Computed values

| Compound | Symmetry | System | Functional | Remark | Result |
|---|---|---|---|---|---|
| AlZr₅Sb₃ | #193 | DFT-r2SCAN optimised crystal structure | PBEsol + Boltzmann transport with a constant relaxation time | the same calculation in r2SCAN missed its lab check on Hall coefficients for a constant mean free path | ordinary RH at 295 K (H ∥ a, low-field limit, negative if electron-like) -2.44 ×10⁻¹⁰ m³/C; low-field ordinary Hall coeff. (295 K, B ∥ c, n-type negative) -8.79 ×10⁻¹⁰ m³/C; ordinary Hall effect (OHE) coefficient averaged over orientations at 295 K (weak field, negative for electrons) -4.56 ×10⁻¹⁰ m³/C |
| Sn₃Zr₅Se | #193 | DFT-r2SCAN optimised crystal structure | LAK + Boltzmann transport with a constant mean free path | the same calculation in r2SCAN missed its lab check; the mean Hall coefficient's sign depends on the scattering that is assumed; so anisotropic that a polycrystal's value can lie far from the mean | ordinary RH at 295 K (H ∥ a, low-field limit, negative if electron-like) 2.54 ×10⁻¹⁰ m³/C; low-field ordinary Hall coeff. (295 K, B ∥ c, n-type negative) -9.28 ×10⁻¹⁰ m³/C; ordinary Hall effect (OHE) coefficient averaged over orientations at 295 K (weak field, negative for electrons) -1.40 ×10⁻¹⁰ m³/C |
| Ga₄Ca | #139 | DFT-r2SCAN optimised crystal structure | PBEsol + Boltzmann transport with a constant relaxation time | the same calculation in r2SCAN missed its lab check on Hall coefficients for a constant mean free path; so anisotropic that a polycrystal's value can lie far from the mean | ordinary RH at 295 K (H ∥ a, low-field limit, negative if electron-like) -0.188 ×10⁻¹⁰ m³/C; low-field ordinary Hall coeff. (295 K, B ∥ c, n-type negative) 4.75 ×10⁻¹⁰ m³/C; ordinary Hall effect (OHE) coefficient averaged over orientations at 295 K (weak field, negative for electrons) 1.46 ×10⁻¹⁰ m³/C |
| Cu₄MgY | #216 | DFT-r2SCAN optimised crystal structure | LAK + Boltzmann transport with a constant relaxation time | the same calculation in r2SCAN missed its lab check on Hall coefficients for a constant mean free path | ordinary Hall coefficient R0 in the weak-field limit at 295 K (negative for electron-like carriers) -0.765 ×10⁻¹⁰ m³/C |
| Li2Ca2Ta3O10 | I4/mmm | r2SCAN structure | HSE06 + Boltzmann transport with a constant mean free path | the same calculation in r2SCAN missed its lab check; so anisotropic that a polycrystal's value can lie far from the mean; numerically unsure, as it hardly conducts in one direction | ordinary RH at 295 K (H ∥ a, low-field limit, negative if electron-like) -12.1 ×10⁻¹⁰ m³/C; low-field ordinary Hall coeff. (295 K, B ∥ c, n-type negative) -12.8 ×10⁻¹⁰ m³/C; ordinary Hall effect (OHE) coefficient averaged over orientations at 295 K (weak field, negative for electrons) -12.3 ×10⁻¹⁰ m³/C |
| Pt₅Ba | #191 | DFT-r2SCAN optimised crystal structure | r²SCAN + Boltzmann transport with a constant mean free path | this method missed its lab check; the mean Hall coefficient's sign depends on the scattering that is assumed; may not be converged; the bands' parts of the mean Hall coefficient nearly cancel, so unequal scattering could change even its sign | ordinary RH at 295 K (H ∥ a, low-field limit, negative if electron-like) -0.994 ×10⁻¹⁰ m³/C; low-field ordinary Hall coeff. (295 K, B ∥ c, n-type negative) 1.20 ×10⁻¹⁰ m³/C; ordinary Hall effect (OHE) coefficient averaged over orientations at 295 K (weak field, negative for electrons) -0.263 ×10⁻¹⁰ m³/C |
| silver subfluoride (Ag2F) | P-3m1 | r2SCAN structure | r²SCAN + Boltzmann transport with a constant mean free path | this method missed its lab check; so anisotropic that a polycrystal's value can lie far from the mean | ordinary RH at 295 K (H ∥ a, low-field limit, negative if electron-like) -1.58 ×10⁻¹⁰ m³/C; low-field ordinary Hall coeff. (295 K, B ∥ c, n-type negative) -2.72 ×10⁻¹⁰ m³/C; ordinary Hall effect (OHE) coefficient averaged over orientations at 295 K (weak field, negative for electrons) -1.96 ×10⁻¹⁰ m³/C |
| Pd2Al | Pnma | r2SCAN structure, axes b < a < c | PBEsol + Boltzmann transport with a constant mean free path | the same calculation in r2SCAN missed its lab check; the mean Hall coefficient's sign depends on the scattering that is assumed | ordinary RH at 295 K (H ∥ a, low-field limit, negative if electron-like) 0.778 ×10⁻¹⁰ m³/C; ordinary RH (B ∥ b, B → 0, 295 K) -1.18 ×10⁻¹⁰ m³/C; low-field ordinary Hall coeff. (295 K, B ∥ c, n-type negative) -0.136 ×10⁻¹⁰ m³/C; ordinary Hall effect (OHE) coefficient averaged over orientations at 295 K (weak field, negative for electrons) -0.180 ×10⁻¹⁰ m³/C |
| AuMg₃ | #194 | DFT-r2SCAN optimised crystal structure | HSE06 + Boltzmann transport with a constant relaxation time | the same calculation in r2SCAN missed its lab check on Hall coefficients for a constant mean free path | ordinary RH at 295 K (H ∥ a, low-field limit, negative if electron-like) 2.57 ×10⁻¹⁰ m³/C; low-field ordinary Hall coeff. (295 K, B ∥ c, n-type negative) 1.87 ×10⁻¹⁰ m³/C; ordinary Hall effect (OHE) coefficient averaged over orientations at 295 K (weak field, negative for electrons) 2.33 ×10⁻¹⁰ m³/C |
| Al₂Mg | #141 | DFT-r2SCAN optimised crystal structure | r²SCAN + Boltzmann transport with a constant mean free path | this method missed its lab check; the bands' parts of the mean Hall coefficient nearly cancel, so unequal scattering could change even its sign | ordinary RH at 295 K (H ∥ a, low-field limit, negative if electron-like) 0.060 ×10⁻¹⁰ m³/C; low-field ordinary Hall coeff. (295 K, B ∥ c, n-type negative) -0.633 ×10⁻¹⁰ m³/C; ordinary Hall effect (OHE) coefficient averaged over orientations at 295 K (weak field, negative for electrons) -0.171 ×10⁻¹⁰ m³/C |
| CuPt₇ | #225 | DFT-r2SCAN optimised crystal structure | LAK + Boltzmann transport with a constant relaxation time | the same calculation in r2SCAN missed its lab check on Hall coefficients for a constant mean free path; the mean Hall coefficient's sign depends on the scattering that is assumed | ordinary Hall coefficient R0 in the weak-field limit at 295 K (negative for electron-like carriers) -0.794 ×10⁻¹⁰ m³/C |
| Ni₄HfAs₂ | #136 | DFT-r2SCAN optimised crystal structure | HSE06 + Boltzmann transport with a constant mean free path | the same calculation in r2SCAN missed its lab check | ordinary RH at 295 K (H ∥ a, low-field limit, negative if electron-like) -0.031 ×10⁻¹⁰ m³/C; low-field ordinary Hall coeff. (295 K, B ∥ c, n-type negative) 3.44 ×10⁻¹⁰ m³/C; ordinary Hall effect (OHE) coefficient averaged over orientations at 295 K (weak field, negative for electrons) 1.13 ×10⁻¹⁰ m³/C |
| CsCl-type AlSc | - | DFT-r2SCAN optimised crystal structure | HSE06 + Boltzmann transport with a constant mean free path | the same calculation in r2SCAN missed its lab check | ordinary Hall coefficient R0 in the weak-field limit at 295 K (negative for electron-like carriers) -0.778 ×10⁻¹⁰ m³/C |
| CdPdCa | #62 | r2SCAN-relaxed structure, b < a < c | PBEsol + Boltzmann transport with a constant relaxation time | the same calculation in r2SCAN missed its lab check on Hall coefficients for a constant mean free path; a component's sign depends on the scattering that is assumed | ordinary RH at 295 K (H ∥ a, low-field limit, negative if electron-like) -0.033 ×10⁻¹⁰ m³/C; ordinary RH (B ∥ b, B → 0, 295 K) -1.14 ×10⁻¹⁰ m³/C; low-field ordinary Hall coeff. (295 K, B ∥ c, n-type negative) -1.01 ×10⁻¹⁰ m³/C; ordinary Hall effect (OHE) coefficient averaged over orientations at 295 K (weak field, negative for electrons) -0.727 ×10⁻¹⁰ m³/C |
| PbMgLi₂ | #225 | DFT-r2SCAN optimised crystal structure | HSE06 + Boltzmann transport with a constant relaxation time | the same calculation in r2SCAN missed its lab check on Hall coefficients for a constant mean free path; the mean Hall coefficient's sign depends on the scattering that is assumed | ordinary Hall coefficient R0 in the weak-field limit at 295 K (negative for electron-like carriers) -1.96 ×10⁻¹⁰ m³/C |
| Lu₇Te | #63 | r2SCAN-optimized geometry with lattice parameters a < b < c | r²SCAN + Boltzmann transport with a constant mean free path | this method missed its lab check; a lower, magnetic state may exist; so anisotropic that a polycrystal's value can lie far from the mean | ordinary RH at 295 K (H ∥ a, low-field limit, negative if electron-like) -20.6 ×10⁻¹⁰ m³/C; ordinary RH (B ∥ b, B → 0, 295 K) -1.94 ×10⁻¹⁰ m³/C; low-field ordinary Hall coeff. (295 K, B ∥ c, n-type negative) -4.04 ×10⁻¹⁰ m³/C; ordinary Hall effect (OHE) coefficient averaged over orientations at 295 K (weak field, negative for electrons) -8.87 ×10⁻¹⁰ m³/C |
| InPd₂Y₂ | #127 | DFT-r2SCAN optimised crystal structure | r²SCAN + spin-orbit coupling + Boltzmann transport with a constant mean free path | the same calculation in r2SCAN missed its lab check; a component's sign depends on the scattering that is assumed | ordinary RH at 295 K (H ∥ a, low-field limit, negative if electron-like) 2.18 ×10⁻¹⁰ m³/C; low-field ordinary Hall coeff. (295 K, B ∥ c, n-type negative) -6.50 ×10⁻¹⁰ m³/C; ordinary Hall effect (OHE) coefficient averaged over orientations at 295 K (weak field, negative for electrons) -0.713 ×10⁻¹⁰ m³/C |
| hexagonal WC | #187 | - | PBEsol + Boltzmann transport with electron-phonon scattering | the same calculation in r2SCAN missed its lab check on Hall coefficients for a constant mean free path | ordinary RH at 295 K (H ∥ a, low-field limit, negative if electron-like) 10.9 ×10⁻¹⁰ m³/C; low-field ordinary Hall coeff. (295 K, B ∥ c, n-type negative) 16.9 ×10⁻¹⁰ m³/C; ordinary Hall effect (OHE) coefficient averaged over orientations at 295 K (weak field, negative for electrons) 12.9 ×10⁻¹⁰ m³/C; 295 K Hall mobility calculated from directional means (phonon scattering only) 120 cm2/V·s |
| monoclinic WP₂ | - | r2SCAN-relaxed structure, b < c < a | r²SCAN + Boltzmann transport with a constant relaxation time | this method missed its lab check on Hall coefficients for a constant mean free path; a component's sign depends on the scattering that is assumed; so anisotropic that a polycrystal's value can lie far from the mean | ordinary Hall effect (OHE) coefficient averaged over orientations at 295 K (weak field, negative for electrons) -6.34 ×10⁻¹⁰ m³/C |
| In₂IrBa | #63 | crystal structure from r2SCAN, cell edges a, c, b in order of increasing length | LAK + Boltzmann transport with a constant mean free path | the same calculation in r2SCAN missed its lab check; a component's sign depends on the scattering that is assumed; so anisotropic that a polycrystal's value can lie far from the mean | ordinary RH at 295 K (H ∥ a, low-field limit, negative if electron-like) 0.847 ×10⁻¹⁰ m³/C; ordinary RH (B ∥ b, B → 0, 295 K) 1.96 ×10⁻¹⁰ m³/C; low-field ordinary Hall coeff. (295 K, B ∥ c, n-type negative) 4.22 ×10⁻¹⁰ m³/C; ordinary Hall effect (OHE) coefficient averaged over orientations at 295 K (weak field, negative for electrons) 2.34 ×10⁻¹⁰ m³/C |
| CaHg2 | P6/mmm | r2SCAN structure | r²SCAN + Boltzmann transport with a constant mean free path | this method missed its lab check | ordinary RH at 295 K (H ∥ a, low-field limit, negative if electron-like) 0.342 ×10⁻¹⁰ m³/C; low-field ordinary Hall coeff. (295 K, B ∥ c, n-type negative) 8.57 ×10⁻¹⁰ m³/C; ordinary Hall effect (OHE) coefficient averaged over orientations at 295 K (weak field, negative for electrons) 3.08 ×10⁻¹⁰ m³/C |
| PdLi₂ | #191 | DFT-r2SCAN optimised crystal structure | LAK + Boltzmann transport with a constant mean free path | the same calculation in r2SCAN missed its lab check; the lattice has imaginary phonons at 295 K in one or more functionals; so anisotropic that a polycrystal's value can lie far from the mean | ordinary RH at 295 K (H ∥ a, low-field limit, negative if electron-like) -1.60 ×10⁻¹⁰ m³/C; low-field ordinary Hall coeff. (295 K, B ∥ c, n-type negative) -3.19 ×10⁻¹⁰ m³/C; ordinary Hall effect (OHE) coefficient averaged over orientations at 295 K (weak field, negative for electrons) -2.13 ×10⁻¹⁰ m³/C |
| Ni₄ZrP₂ | #136 | DFT-r2SCAN optimised crystal structure | r²SCAN + Boltzmann transport with a constant relaxation time | this method missed its lab check on Hall coefficients for a constant mean free path | ordinary RH at 295 K (H ∥ a, low-field limit, negative if electron-like) 0.988 ×10⁻¹⁰ m³/C; low-field ordinary Hall coeff. (295 K, B ∥ c, n-type negative) 2.57 ×10⁻¹⁰ m³/C; ordinary Hall effect (OHE) coefficient averaged over orientations at 295 K (weak field, negative for electrons) 1.51 ×10⁻¹⁰ m³/C |
| CaGa | Cmcm | r2SCAN structure, axes a < c < b | PBEsol + Boltzmann transport with a constant relaxation time | the same calculation in r2SCAN missed its lab check on Hall coefficients for a constant mean free path; the lattice has imaginary phonons at 295 K in one or more functionals; so anisotropic that a polycrystal's value can lie far from the mean | ordinary RH at 295 K (H ∥ a, low-field limit, negative if electron-like) 4.15 ×10⁻¹⁰ m³/C; ordinary RH (B ∥ b, B → 0, 295 K) -1.37 ×10⁻¹⁰ m³/C; low-field ordinary Hall coeff. (295 K, B ∥ c, n-type negative) 0.394 ×10⁻¹⁰ m³/C; ordinary Hall effect (OHE) coefficient averaged over orientations at 295 K (weak field, negative for electrons) 1.06 ×10⁻¹⁰ m³/C |